Simulation summary

[r2SCAN] Co4PdNi (space group P3m1): volume = 11.5 A^3/atom
[r2SCAN] WPd4 (space group R-3m), platinum substituting for palladium (next to 12 Pd), substituted fraction x = 1/28: near-Fermi-level density of states (DOS, window half-width ≈ 0.4 eV) = 1.056 states/eV per atom